Calculated properties

When a free-standing [100] NW (diameter 2.35 nm) of aluminium (No. 225) (109 atoms per period) is calculated with RPBE on rescaled r²SCAN geometries (remark: this method missed its lab check on elements' work functions), the work function Φ is 4.14 eV.

When an O atom (bonded to 2 Ga and 1 Zn; to 1 In, 2 Ga and 1 Zn without the defect; 3.57 Å from the defect) at an O vacancy (charge 0; the missing O was bonded to 3 In and 1 Zn; nearest metals In at 1.4 Å, In at 2.0 Å, In at 2.7 Å, Zn at 2.7 Å and Ga at 3.1 Å) in InGaZnO4 (amorphous, quench rate = 3 K/ps) is calculated with DFT (r2SCAN) (remark: not checked against measurements; a learned potential made the glass; it may ionize in a larger cell; with the core hole its sign may differ), the initial-state O 1s core-level binding energy shift relative to the O average in the defect-free film is -0.56 eV and the initial-state oxygen 1s core-electron binding energy minus that of the same atom without the defect is -0.30 eV.

When atomic Cl adsorbed on Si(111), with one Cl on each top Si atom (coverage 0.87 per nm²) is calculated with HSE06-D3//r²SCAN+rVV10 (remark: not checked against measurements; a bond of the surface opens), the E_slab+ads − E_slab − E_ads,free is -0.36 eV and the adsorption energy E_ads, with ½ E(Cl2) as the adsorbate reference is 0.96 eV.

We ran ωB97X-D3(BJ) on gaseous SnBr⁻ (triplet, anion of: tin monobromide) and found that its tin–bromine distance is 2.659 Å.

When the gas-phase reaction Ti(C5Me5)(OMe)3 + H2 → Ti(C5Me5)H(OMe)2 + MeOH is calculated with CCSD(T)//PBE0-D3(BJ) (remark: not checked against measurements), the ΔH_rxn at 298 K is 119.7 kJ mol⁻¹.

We ran ωB97M-V/SMD//B3LYP-D4 on the SiON wet-etch step in which H3PO4 cleaves the Si-O bond of the model cluster Si(NH2)3-OSiH3 in water (3 added explicit waters, c(etchant) = 1 mol/L, along the associative path) (remark: this method missed its lab check; in ωB97M-V/SMD it lies below a neighboring minimum, so is no barrier from that side) and found that its Gibbs free energy of TS2 (2 H transfers) relative to the separated reactants at 25 °C is 13.0 kJ mol⁻¹.

We ran r²SCAN+rVV10//rev-vdW-DF2 on CCN* → C2* + N* on Ir(211) (remark: the same calculation in rev-vdW-DF2 missed its lab check) and found that its activation energy from the adsorbed reactant is 1.52 eV.

When Zr3In (No. 221) (geometry optimized at the r²SCAN level) is calculated with r²SCAN + spin-orbit coupling + Boltzmann transport with a constant mean free path (remark: not checked against measurements), the transverse orbital magnetoresistance Δρ/ρ at Bλ = 100 T nm (averaged over three axes) is 1.5 %, the transverse orbital magnetoresistance Δρ/ρ at Bλ = 1000 T nm (averaged over three axes) is 31 %, the three-axis-averaged longitudinal orbital magnetoresistance at Bλ = 100 T·nm is 0.77 % and the three-axis-averaged longitudinal orbital magnetoresistance at Bλ = 1000 T·nm is 11 %.

When an ordered monolayer of the phosphonic acid C6H7O3P (R-PO(OH)2 → RPO3* + H2, R = phenyl) on pristine W(110) (4.72 × 10¹⁴ molecules/cm², 2 per cell) is calculated with BEEF-vdW on rev-vdW-DF2 geometries (remark: this kind of calculation missed its lab check; such changes were mostly too negative), the overlayer-induced change in work function ΔW is -1.68 eV.

When a Cl atom (in AlCl2; bonded to Al; accepting an H bond from O; one of 2 alike) of the adsorbed product of the step O-H* + AlCl3 → O-AlCl2* + HCl on hydroxylated α-Al2O3(0001), with 15.3 bridging OH per nm² (coverage 0.73 per nm²) is calculated with HSE06 ΔSCF on r²SCAN+rVV10 geometries (remark: not checked against measurements; the product may have lower forms), the ΔEB(Cl 2p3/2) relative to Al-bonded Cl in AlCl3 gas is -4.10 eV.

When a surface Ru atom (bonded to 6 Al and 4 Ru, and to F of the adsorbate; level with the adsorbate-free surface's top heavy atom; one of 2 alike) beside reacted SiF4 (split into F3Si (on Ru) and F (on Al and Ru)) on bare RuAl (110) substrate (adsorbed at an areal density of 1.00/nm²) is calculated with r²SCAN ΔSCF on r²SCAN+rVV10 geometries (remark: its lab check passed, but had no case like this; its calibration, in a metal, may not carry over; other products may be lower), the ruthenium 3d5/2 electron binding energy below the Fermi level after calibration against a single experimental peak is 278.53 eV.

When the gas-phase dissociation ZnEt(NiPr2)⁺ → Zn(NiPr2) + C2H5⁺ is calculated with ωB97M-V//ωB97X-D3(BJ) (remark: not checked against measurements), the ΔE_diss(0 K) is 4.03 eV.

We ran transition-state theory on rev-vdW-DF2//r²SCAN+rVV10 on the reaction Ru(chd)(CO)3 → Ru(CO)3* + chd* (Ru(chd)(CO)3 = tricarbonyl(1,3-cyclohexadiene)ruthenium) on bare Mo(110) surface (10 Pa gas pressure, 1.12 nm² cell) (remark: this method missed its lab check on sticking probabilities; from a constrained structure, not a true saddle; with estimated vibrations) and found that its Arrhenius parameter Ea for the rate constant from the adsorbed state at 250 °C is 0.93 eV, its decadic logarithm of the rate coefficient in s⁻¹ for reaction out of the adsorbed state at 250 °C is 4.1, its log10(k_−1/s⁻¹) for the reverse step at 250 °C is -0.6 and its log10 of the reaction probability at 250 °C is 0.0.

We ran RPBE ΔSCF on r²SCAN+rVV10 geometries on a C atom (in CO; bonded to O, and to 3 Ru of the surface) of reacted tricarbonyl(1,3-cyclohexadiene)ruthenium (split into C8H8O2Ru (on Ru) and CO (on Ru)) on bare Ru(0001) (coverage 0.99 per nm²) (remark: not checked against measurements; other products may be lower) and found that its core-level C 1s binding-energy shift (relative to C bonded to O and Ru in gaseous Ru(chd)(CO)3, after adding the adsorbate-free surface's work function) is -2.86 eV.

We ran optB88-vdW//r²SCAN+rVV10 on the reaction Mo(cht)(CO)3 → Mo(cht)(CO)2* + CO (Mo(cht)(CO)3 = tricarbonyl(cycloheptatriene)molybdenum) on amorphous TiO2 film surface with an areal OH density of 4.1/nm² (simulation cell cross-section 1.46 nm²) (remark: not checked against measurements; one patch of a glass that a learned potential made) and found that its ΔE_rxn (separated reactants → adsorbed products) is 0.04 eV, its ΔEr for non-interacting reactants going to non-interacting products is 0.28 eV and its energy cost of desorbing the volatile by-product is 0.24 eV.

When LaNi2Al3 (Cmcm) (r2SCAN structure, axes c < b < a) is calculated with r²SCAN + spin-orbit coupling + Boltzmann transport with a constant relaxation time (remark: the same calculation in r2SCAN missed its lab check on Hall coefficients for a constant mean free path; the mean Hall coefficient's sign depends on the scattering that is assumed), the ordinary RH at 295 K (H ∥ a, low-field limit, negative if electron-like) is 5.29 ×10⁻¹⁰ m³/C, the ordinary Hall effect (OHE) coefficient in a weak b-axis magnetic field at 295 K (negative for electrons) is 3.87 ×10⁻¹⁰ m³/C, the weak-field ordinary Hall constant at 295 K for a c-axis field (positive if hole-like) is -4.93 ×10⁻¹⁰ m³/C and the direction-averaged ordinary low-field Hall coefficient RH at 295 K (negative for electrons) is 1.41 ×10⁻¹⁰ m³/C.